PBEsol predicts that the strontium(110) surface (Im-3m, cubic) (16.5 Å thin film) has a specific surface energy of 0.4 J m⁻².
PBE gives the MnP-type chromium monophosphide(100) surface (Pnma, orthorhombic) (8.0 Å thin film) (remark: doubtful) a specific surface energy of 2.5 J m⁻².
PET-OMAD-S (machine-learned potential) predicts that the (110) surface of VTiTaC3 (I4mm) (6.5 Å film) has a specific surface energy of 1.7 J m⁻².
PET-OMAD-S (machine-learned potential) gives the cadmium(II) oxide(110) surface (F-43m, cubic) (9.0 Å thin film) a specific surface energy of 0.8 J m⁻². Measurements on CdO (Fm-3m) find a mean surface energy of 0.5 J/m² (rough surface enthalpy from heat of dissolution of powder, heat of solution calorimetry).
r²SCAN predicts that the CdCaGeP2(11-20) surface (P63mc, hexagonal) (4.0 Å thin film) (remark: doubtful: it includes the strain energy of another functional's geometry) has a specific surface energy of 0.6 J m⁻².
PBE predicts that the AlRu2Ta(110) surface (P4/mmm, tetragonal) (6.5 Å thin film) (remark: doubtful: it includes the strain energy of another functional's geometry) has a specific surface energy of 2.4 J m⁻².
PW91 predicts that the fcc metallic lithium(001) surface (17.2 Å thin film) (remark: doubtful: it includes the strain energy of another functional's geometry) has a specific surface energy of 0.5 J m⁻².
EAM (force field) predicts that the L10 FeNi(101) surface (P4/mmm, tetragonal) (6.2 Å thin film) has a specific surface energy of 1.8 J m⁻².
PBE gives the hexagonal close-packed metallic rhodium(10-11) surface (8.2 Å thin film) (remark: doubtful: it includes the strain energy of another functional's geometry) a specific surface energy of 2.1 J m⁻².
LDA gives the TiTaO4(010) surface (Cmmm, orthorhombic) (3.4 Å thin film) (remark: doubtful: it includes the strain energy of another functional's geometry) a specific surface energy of 1.2 J m⁻².
LDA (VWN) predicts that the alpha-cobalt(0001) surface (6.0 Å thin film) (remark: doubtful: it includes the strain energy of another functional's geometry) has a specific surface energy of 2.8 J m⁻². Experiment gives Co (β (HCP), P63/mmc) a mean surface energy of 2.1 J/m².
LDA predicts that the hexagonal close-packed nickel(10-10) surface (10.6 Å thin film) (remark: doubtful: it includes the strain energy of another functional's geometry) has a specific surface energy of 2.6 J m⁻². Measurements on Ni (Fm-3m) find a mean surface energy of 1.94 J/m² (at melting point, in vacuum, zero creep).
PBE gives the Sn2Ag(111) surface (Fm-3m, cubic) (7.9 Å thin film) a specific surface energy of 0.4 J m⁻².
PBEsol predicts that the (11-20) surface of In2AsP (P3m1) (6.3 Å film) has a specific surface energy of 0.6 J m⁻².
r2SCAN+rVV10 gives the Pb7S6Se(110) surface (C2/m, monoclinic) (8.3 Å thin film) a specific surface energy of 0.5 J m⁻².
BLYP gives the TaTiCN(11-20) surface (R3m, rhombohedral) (7.7 Å thin film) (remark: doubtful: it includes the strain energy of another functional's geometry) a specific surface energy of 2.6 J m⁻².
r2SCAN+rVV10 gives the ordered HgSe0.5Te0.5(110) surface (Pmc21, orthorhombic) (3.9 Å thin film) (remark: doubtful: it includes the strain energy of another functional's geometry) a specific surface energy of 0.2 J m⁻².
PET-OMat-S (machine-learned potential) gives the BiLiMg(110) surface (F-43m, cubic) (6.9 Å thin film) a specific surface energy of 0.4 J m⁻².
SevenNet-l3i5 (machine-learned potential) gives the ordered Mg0.8Zn0.2O(110) surface (I4/m, tetragonal) (9.4 Å thin film) a specific surface energy of 1.5 J m⁻².
PBE predicts that the Sn2AuPd(11-20) surface (P-3m1, trigonal) (6.2 Å thin film) (remark: doubtful: it includes the strain energy of another functional's geometry) has a specific surface energy of 0.9 J m⁻².
LAK gives the (11-20) surface of CaGaGeH (P3m1) (4.2 Å film) (remark: doubtful: it includes the strain energy of another functional's geometry) a specific surface energy of 0.7 J m⁻².
rigid-ion Morse (force field) gives the rutile germanium oxide(100) surface (P42/mnm, tetragonal) (8.9 Å thin film) a specific surface energy of 2.1 J m⁻².
r²SCAN gives the ordered NiGe0.5Si0.5(110) surface (Pmm2, orthorhombic) (9.1 Å thin film) (remark: doubtful: it includes the strain energy of another functional's geometry) a specific surface energy of 0.9 J m⁻².
r2SCAN+D3(BJ) predicts that the CuAl2(001) surface (Immm, orthorhombic) (8.3 Å thin film) (remark: doubtful: it includes the strain energy of another functional's geometry) has a specific surface energy of 1.3 J m⁻².
PBEsol gives the wurtzite mercuric telluride(10-10) surface (4.0 Å thin film) a specific surface energy of 0.1 J m⁻².
PBEsol predicts that the Mo5W2(100) surface (C2/m, monoclinic) (4.7 Å thin film) has a specific surface energy of 3.7 J m⁻².
CHGNet 0.3.0 (machine-learned potential) predicts that the antifluorite dipotassium sulfide(111) surface (12.9 Å thin film) has a specific surface energy of 0.1 J m⁻².
PBEsol gives the (100) surface of VNbO4 (P-421m) (7.0 Å film) a specific surface energy of 1.1 J m⁻².
PBE gives the Al2Ni(11-20) surface (P-3m1, trigonal) (4.2 Å thin film) (remark: doubtful: it includes the strain energy of another functional's geometry) a specific surface energy of 1.4 J m⁻².
AM05 predicts that the KCsSe(110) surface (F-43m, cubic) (5.7 Å thin film) (remark: doubtful: it includes the strain energy of another functional's geometry) has a specific surface energy of 0.1 J m⁻².
PET-MAD-S 1.6 (machine-learned potential) gives the Zn3Cd2Se4Te(100) surface (Imm2, orthorhombic) (4.2 Å thin film) a specific surface energy of 0.3 J m⁻².
SevenNet-l3i5+D3(BJ) (machine-learned potential) gives the cubic sodium thioantimonate(001) surface (14.2 Å thin film) a specific surface energy of 0.4 J m⁻².